Computed values

PBE run on fluorite HfO₂ finished: relative energy vs. the P21/c polymorph = 82.21 meV/atom